Calculations on an O vacancy near the interface of Al2O3 on cation-terminated In0.5Ga0.5As(001) (0.1 Å into the In0.5Ga0.5As from interface 1, the upper cation-terminated (001) face of In0.5Ga0.5As against Al2O3) with HISS (remark: one site in one model; shallow levels aren't counted) yield a charge state stable throughout the band gap of In0.5Ga0.5As of 0.00 e.